Within HSE06 on r²SCAN+rVV10 geometries, HfO2 in the orthorhombic Pbcn structure with 12.5% Y and 12.5% Nb substitution on the cation sublattice (zero stress, one Hf24Y4Nb4O64 special quasirandom structure (SQS)) (remark: not checked against measurements) is found to have a ΔE_HOMO relative to the polar Pca2_1 phase, aligned at the anions of -0.34 eV and an E_CBM − E_CBM(polar Pca21 phase), aligned at the anions of 0.29 eV.